## Pb2LuTaO6 (space group R3), (11-20) surface
DFT (r2SCAN) results
surface energy: 0.96 J m⁻²

## InSiTe3 (space group P-31m)
r2SCAN+rVV10 results
bulk modulus B: 27 GPa

## orthorhombic Ac2BiO2 (space group Cmce, no. 64), temperature: 300, bands: hse06, doping: 20
Boltzmann transport in two models of scattering (r2SCAN's bands fitted to HSE06's, with spin-orbit coupling) results
two-signed thermopower at 300 K: -255 μV/K

## rhombohedral CuIrLiRhSn2Zr2 (space group R3m, no. 160), temperature: 300
derived from AMSET without the carriers' screening of phonons (r2SCAN's bands fitted to HSE06's, with spin-orbit coupling), and from the phonons' Boltzmann equation (r2SCAN+rVV10) results
figure of merit zT at 600 K and optimal hole doping, with κl scaled from its 300 K value: 3.00

## monoclinic hafnium titanate (space group P2/c, no. 13), (111) surface plane
DFT (r2SCAN) results
surface energy: 1.26 J m⁻²

## tetragonal Ag2GeS4Zn (space group P-42m, no. 111)
hybrid DFT (HSE06) results
computed band gap: 1.59 eV
experimental value: Ag2GeS4Zn (tetragonal, I-42m): band gap = 2.5 eV

## LiCuO2 (space group C2/m), temperature: 300, mass of: Li, mass: 23.0
Boltzmann equation in r2SCAN+U, with Li's mass set to 23 results
relative coherence contribution to the lattice thermal conductivity at 300 K (BTE, r2SCAN+U, mass of one element modified): 2.92 %
four-phonon scattering fraction for heat-carrying phonons at 300 K (BTE, r2SCAN+U, one element's mass changed): 25.3 %
phonon MFP at 50% κL accumulation at 300 K from the r2SCAN+U BTE with the atomic mass of one element modified: 10.5 nm
a-axis phonon thermal conductivity κph at T = 300 K (Boltzmann transport, r2SCAN with Hubbard U, one element's mass artificially changed): 4.21 W/m·K
b-axis lattice thermal conductivity κl at T = 300 K from Boltzmann transport theory in r2SCAN+U, with one element assigned a different mass: 22.97 W/m·K
lattice thermal conductivity along the c axis at 300 K (BTE, r2SCAN+U, one element's mass altered): 4.80 W/m·K

## monoclinic Cu2MgO4Ti (space group C2/m, no. 12)
r2SCAN+U results
computed band gap: 1.60 eV